Calculated properties

When one Kr atom in porous organosilicate glass (SiCOH) with two methyl groups to three Si (modelled as Si27C18O45H54) (at one cell's lowest site, centred 2.85 Å from the nearest atom of the undisturbed glass, closest contact Kr to H 3.07 Å) is calculated with PBE0-D3(BJ) on r2SCAN+rVV10 geometries (remark: not checked against measurements; the glass is a bond-switching model), the solution energy (from the free gas, negative if bound) is -0.26 eV.

When the gas-phase dissociative ionization e⁻ + GaMe2(SiCl3) → GaMe2 + SiCl3⁺ + 2 e⁻ is calculated with PBE0-D3(BJ)//ωB97X-D3(BJ) (remark: not checked against measurements), the thermochemical threshold energy at 0 K is 10.99 eV.

We ran TASK on r2SCAN geometries on a 3C-SiC crystal (F-43m) with 1.5×10²¹ tellurium atoms per cubic centimeter incorporated on 3.12% of its silicon sites (ordered doping, neutral -43m-symmetry centers, lattice parameters constrained to undoped r2SCAN values, excluding spin-orbit coupling) (remark: the same calculation in HSE06 missed its lab check; another form is close in energy, and other methods may prefer it) and found that its Fermi level above the valence band edge is 2.803 eV, its optical effective mass of the electrons is 0.401 m_e and its unscreened plasma energy is 3.22 eV.

We ran RPBE//PBE0-D3(BJ) on the gas-phase reaction AlH2I → AlI + H2 (remark: the same calculation in ωB97M-V missed its lab check on main-group barriers) and found that its activation enthalpy at 298 K (one step) is 260.5 kJ/mol.